Calculated properties

the gas-phase reaction SbEt3 + HF → SbEt2F + C2H6 was studied in PBE0-D3(BJ), where its magnitude of the transition state's imaginary frequency equals 1011 cm-1, its F-H distance in the transition state (breaking bond) equals 1.275 Å, its Sb-C distance in the transition state (breaking bond) equals 2.518 Å, its C-H distance in the transition state (forming bond) equals 1.293 Å and its Sb-F distance in the transition state (forming bond) equals 2.342 Å.
Within scalar-relativistic r2SCAN, an isolated system of one neutral iron atom and one neutral palladium atom (putative electronic ground state) is found to have a highest occupied orbital energy (1.3 Å apart) of -3.97 eV, a highest occupied orbital energy (1.4 Å apart) of -4.04 eV, a highest occupied orbital energy (1.5 Å apart) of -3.95 eV, a highest occupied orbital energy (1.6 Å apart) of -3.77 eV, a highest occupied orbital energy (1.8 Å apart) of -3.65 eV and a highest occupied orbital energy (2 Å apart) of -3.91 eV.
An O atom (bonded to 2 In, 1 Ga and 1 Zn; 3.03 Å from the defect) at interstitial H (charge +1; as a hydroxyl; nearest metals Zn at 2.5 Å, In at 2.6 Å, In at 2.7 Å, In at 2.9 Å and In at 3.2 Å) in a-InGaZnO (In:Ga:Zn = 2:1:1) was studied in HSE06 on r2SCAN geometries (remark: such values missed their lab check; a learned potential made the glass), where its quadrupole coupling C_Q of ¹⁷O equals 3.98 MHz.
Within RPBE//rev-vdW-DF2, the elementary step hfac* → CF$_3$C(O)CC(CF$_3$)O* + H* over Rh(111) (hfac: hexafluoroacetylacetonate) is found to have an activation barrier from the adsorbed reactant of 0.83 eV.
Within scalar-relativistic PBE0, an isolated system of one neutral chromium atom and one neutral lutetium atom (lowest-energy electronic solution found, classical scattering integral over the repulsive part of the pair potential, energy as E$_{CM}$) (remark: not checked against measurements) is found to have a momentum-transfer cross section (at 100 eV) of 3.87 Å², a momentum-transfer cross section (at 300 eV) of 2.52 Å², a momentum-transfer cross section (at 1000 eV) of 1.46 Å² and a momentum-transfer cross section (at 3000 eV) of 0.798 Å².
Within transition-state theory on r2SCAN+rVV10 (no better than guessing on published processes), the initial uptake of tricarbonyl(trimethylenemethane)ruthenium after the inhibitor C6H6 (100 Pa; a full layer wherever it stays) on bare Ru(0001) as against amorphous SiO$_2$ with 4.1 × 10¹⁴ OH/cm² (precursor partial pressure 10 Pa) (remark: this method missed its lab check on sticking probabilities; first steps on ideal surfaces, not a film's selectivity; one patch of a glass that a learned potential made; the reference surface relaxed to a lower form; the slab has a lower form; this approach missed its lab check on selectivity; uptake on Ru(0001) is rough) is found to have a log10 of the uptake rate on Ru(0001) over that on SiO2 (150 °C) of -8.0.
Within PBE0-D3(BJ)//ωB97X-D3(BJ), the gas-phase DEA reaction MoO$_2$Br$_2$ + e⁻ → MoO$_2$Br⁻ + Br (remark: not checked against measurements; a ground state's spin is unsure) is found to have a thermochemical threshold energy at 0 K of 1.06 eV.
Within B2GP-PLYP-D3(BJ)//ωB97X-D3(BJ), the gas-phase DEA reaction GaFCl$_2$ + e⁻ → GaCl$_2$⁻ + F (remark: not checked against measurements) is found to have a thermochemical threshold energy at 0 K of 2.14 eV.
Within r2SCAN (VASP), Te on Si's site at the extrinsic stacking fault on (111) in Si (Fd-3m) (charge 0) is found to have a Bader charge of Te (on the site nearest the fault plane) of -0.5 e, a shortest Te-Si distance (on the site nearest the fault plane) of 2.627 Å, a displacement of Te off its site (on the site nearest the fault plane) of 0.04 Å, a Bader charge of Te (far from the fault) of -0.5 e, a shortest Te-Si distance (far from the fault) of 2.654 Å and a displacement of Te off its site (far from the fault) of 0.00 Å.
NiAs-type PtSb (P6$_3$/mmc) (structure optimized with r2SCAN) was studied in HSE06 + Boltzmann transport with a constant mean free path (remark: the same calculation in r2SCAN missed its lab check), where its ordinary weak-field Hall coefficient at 295 K (negative if electron-like) (field along a) equals -0.854 ×10⁻¹⁰ m³/C, its ordinary weak-field Hall coefficient at 295 K (negative if electron-like) (field along c) equals -2.22 ×10⁻¹⁰ m³/C and its ordinary weak-field Hall coefficient at 295 K (negative if electron-like) (averaged over directions) equals -1.31 ×10⁻¹⁰ m³/C.
a free-standing (100) film of 6 cation layers cut from antipolar orthorhombic (Pbca) ZrO2 (indexed on a 10.1 × 5.3 × 5.1 Å cell, with 4 H2O taken up on each face per 27 Å² cell) was studied in PBEsol on r2SCAN+rVV10 geometries (remark: not checked against measurements), where its energy relative to the bulk monoclinic (P21/c) phase and free H2O at 0 K equals -250.0 meV per cation and its energy of the crystal that it was cut from relative to the bulk monoclinic (P21/c) phase equals 41.0 meV per cation.
a vacuum-separated HfO$_2$ (101) slab containing 8 cation planes and constructed from the non-centrosymmetric orthorhombic structure (space group Pca2_1) (bulk P ∥ c, 1×2 cell, 3 × [F⁻(ads) on the +P face, substitutional F_O on the −P face] per 73 Å² cell) was studied in r2SCAN+rVV10 (remark: not checked against measurements), where its mean bond length of O bound to 3 cations (at the polarization's negative face) equals 2.10 Å and its mean Bader charge of O bound to 3 cations (at the polarization's negative face) equals -1.30 e.